Calculated properties

crystal; symmetry; system; theory; remark; cell volume per atom [Å^3/atom]
Ti₄CoIr₈Al₃; No. 123; at 8 GPa; r2SCAN; -; 14
BaPbTi₂O₆; No. 38; -; PET-MAD-S 1.6 (machine-learned potential); -; 13
Sc₄PtNi₂Al; No. 166; -0.5% (0001) biaxial strain; SG4; -; 17
Zr₄Fe₇Ge₆; No. 229; -; PBEsol; doubtful; 14
YCu2AlGa; I4mm; at 10 GPa; PBEsol; -; 15
ZrTiGe₂O₈; No. 82; -1.2% (001) biaxial strain; rigid-ion Morse (force field); -; 11
W₃Se₂Te₄; No. 187; -; vdW-DF3-opt2; -; 25
C₁₈F₁₂; No. 15; -; LDA; -; 11
Cs₂InBiI₆; No. 225; -; LDA; -; 45
YHf₂Al₄; No. 139; -; PBEsol; -; 20
Ga₂Si₄O₁₁; No. 2; -; rev-vdW-DF2; -; 14
Mg₂Zn₃S₂Te₃; No. 160; uniaxial [1-100] strain of -1%; r2SCAN; -; 26
Ag₃Ga; No. 221; -; PET-OMAD-S (machine-learned potential); -; 16
IrCo₃; No. 187; -; PBEsol; not the ground state; 12
WMo₂; No. 2; at 15 GPa; PET-OMAD-S (machine-learned potential); -; 15
Sb₂Si₃S₉; No. 176; +2% (0001) biaxial strain; PET-MAD-S 1.6+D3(BJ) (machine-learned potential); -; 26